Computed values

Compound & Case & experiment & Functional & Remark & Result \\
\hline
Ge_Si at the WSi2(110)/Si(111) interface & at a coverage of 1.95 × 10¹⁴ atoms cm⁻² & - & HSE06 hybrid DFT & an idealized interface; the same calculation in r2SCAN failed its lab check & electron barrier 0.43 eV; hole barrier 0.73 eV \\
film of MoSi2(001) (I4/mmm) on SrSnO3(001) (Pnma) & - & - & r2SCAN+rVV10 with HSE06 band edges & this method failed a lab check: a barrier's change between two metals on one substrate & electron barrier 0.12 eV; hole barrier 3.45 eV \\
Pm-3m NdHg(111) on R-3c RhF3(01-12) & - & - & r2SCAN+rVV10 with HSE06 band edges & this method failed a lab check: a barrier's change between two metals on one substrate; 4f levels left out & electron barrier 2.01 eV; hole barrier 1.19 eV \\
Pm-3m HoMg(110) on F-43m ScNiBi(110) & - & - & r2SCAN+rVV10 with HSE06 band edges & this method failed a lab check: a barrier's change between two metals on one substrate; 4f levels left out & electron barrier 0.21 eV; hole barrier -0.01 eV \\
film of HfB12(110) (Fm-3m) on AlInAs2(100) (P-4m2) [zincblende (110)] & - & - & r2SCAN+rVV10 with HSE06 band edges & this method failed a lab check: a barrier's change between two metals on one substrate & electron barrier 0.98 eV; hole barrier 0.42 eV \\
TaV2 contact on diamond(111) & - & - & r2SCAN with HSE06 band edges & this method failed its lab check & electron barrier 3.57 eV; hole barrier 1.73 eV \\
film of NiMnSb(111) (F-43m) on InSe(0001) (R3m) & - & - & r2SCAN+rVV10 with HSE06 band edges & this method failed a lab check: a barrier's change between two metals on one substrate & electron barrier 0.65 eV; hole barrier 0.48 eV \\
PtSb contact on AlN(000-1) & - & - & r2SCAN with HSE06 band edges & this method failed its lab check & electron barrier 3.69 eV; hole barrier 1.92 eV \\
Ir(111) on Li2SiO3(100) (lithium metasilicate structure) & - & - & r2SCAN+rVV10 with HSE06 band edges & - & electron barrier 4.38 eV \\
VPt2 contact on β-Ga2O3(100) & - & - & r2SCAN with HSE06 band edges & this method failed its lab check & electron barrier 0.72 eV; hole barrier 3.46 eV \\
Si dopant on the interfacial Ga site of the NiAl(001)/GaAs(001) contact & at a coverage of 1.56 × 10¹⁴ atoms cm⁻² & - & HSE06 hybrid DFT & a lone dopant may differ; an idealized interface; the same calculation in r2SCAN failed its lab check on Si and Ge & electron barrier 0.28 eV; hole barrier 1.07 eV \\
film of Cr3Si(110) (Pm-3n) on LuNiSb(110) (F-43m) & - & - & r2SCAN+rVV10 with HSE06 band edges & this method failed a lab check: a barrier's change between two metals on one substrate & electron barrier 0.29 eV; hole barrier 0.05 eV \\
film of TbHg(110) (Pm-3m) on K2HgO2(110) (I4/mmm) & - & - & r2SCAN+rVV10 with HSE06 band edges & this method failed a lab check: a barrier's change between two metals on one substrate; 4f levels left out & electron barrier 0.10 eV; hole barrier 3.19 eV \\
Er3Si5 on Ga2AsP(001) & - & - & r2SCAN with HSE06 band edges & this method failed a lab check: a barrier's change between two contacts on one III–V crystal; this method failed a lab check: a barrier's change between two nitrides or other such compounds on Si or Ge; 4f levels left out & electron barrier 0.67 eV; hole barrier 1.14 eV \\
monolayer α-In2Se3 (tetrahedral In down)/Au(111) & - & - & r2SCAN+rVV10 with HSE06 band edges & this method failed a lab check: a barrier's change between two contacts, against spectra & electron barrier 0.51 eV; hole barrier 1.028 eV \\
Lu3Si5 contact on 6H-SiC(000-1) & - & - & r2SCAN with HSE06 band edges & this method failed its lab check & electron barrier 1.64 eV; hole barrier 1.27 eV \\
Ir contact on GaN(000-1) & - & Ir on GaN: Schottky barrier for electrons = 1.13 eV & r2SCAN with HSE06 band edges & this method failed its lab check & electron barrier 0.66 eV; hole barrier 2.50 eV \\
TiAl contact on GaN(000-1) & - & - & r2SCAN with HSE06 band edges & this method failed its lab check & electron barrier 0.36 eV; hole barrier 2.79 eV \\
substitutional C on the As site at the Au(001)/GaAs(001) interface & at a coverage of 1.56 × 10¹⁴ atoms cm⁻² & - & r2SCAN meta-GGA & an idealized interface; this method failed its lab check on Si and Ge & electron barrier 0.72 eV; hole barrier 0.24 eV \\
YSi contact on GaAs(001) & - & - & r2SCAN with HSE06 band edges & this method failed a lab check: a barrier's change between two contacts on one III–V crystal; this method failed a lab check: a barrier's change between two nitrides or other such compounds on Si or Ge & electron barrier 0.33 eV; hole barrier 0.90 eV \\
Zr3In contact on CdSe(0001) & - & - & r2SCAN with HSE06 band edges & this method failed its lab check & electron barrier -0.58 eV; hole barrier 1.99 eV \\
Zr2Ga contact on GaN(000-1) & - & - & r2SCAN with HSE06 band edges & this method failed its lab check & electron barrier 0.67 eV; hole barrier 2.48 eV \\
film of NbN(100) (Fm-3m) on SrAgP(10-14) (P63/mmc) & - & - & r2SCAN+rVV10 with HSE06 band edges & this method failed a lab check: a barrier's change between two metals on one substrate & electron barrier 0.88 eV; hole barrier 0.06 eV \\
Pm-3m TiTc(100) on R-3m KPrTe2(10-14) & - & - & r2SCAN+rVV10 with HSE06 band edges & this method failed a lab check: a barrier's change between two metals on one substrate; 4f levels left out & electron barrier 0.54 eV; hole barrier 1.06 eV \\
film of NbN(100) (Fm-3m) on NdSe2(100) (P21/c) & - & - & r2SCAN+rVV10 with HSE06 band edges & this method failed a lab check: a barrier's change between two metals on one substrate; 4f levels left out & electron barrier -0.15 eV; hole barrier 0.60 eV \\
film of NbIr(101) (P4/mmm) on Fe2O3(0001) (R-3c) & - & - & r2SCAN+rVV10 with HSE06 band edges & this method failed a lab check: a barrier's change between two metals on one substrate & electron barrier 0.94 eV; hole barrier 2.51 eV \\
Ni2Ga3 on BAs(001) & - & - & r2SCAN with HSE06 band edges & this method failed its lab check & electron barrier 1.48 eV; hole barrier 0.28 eV \\
Co2Si on Si(001), with segregated Au & - & - & r2SCAN with HSE06 band edges & this method failed its lab check & electron barrier 0.68 eV; hole barrier 0.44 eV \\
LaGa2 contact on SiGe(001) & - & - & r2SCAN with HSE06 band edges & this method failed its lab check & electron barrier 0.35 eV; hole barrier 0.68 eV \\
film of LaPb3(100) (Pm-3m) on BaSb2O6(10-12) (P-31m) & - & - & r2SCAN+rVV10 with HSE06 band edges & this method failed a lab check: a barrier's change between two metals on one substrate & electron barrier 0.30 eV; hole barrier 4.57 eV \\
amorphous Si0.9Mg0.1O1.9–monolayer WS2 interface & - & - & r2SCAN with hybrid band edges & a learned potential made the glass; this method failed its lab check & electron barrier 2.472 eV; hole barrier 4.305 eV \\
HfAl3 contact on 3C-SiC(001) & - & - & r2SCAN with HSE06 band edges & this method failed its lab check & electron barrier 0.48 eV; hole barrier 1.74 eV \\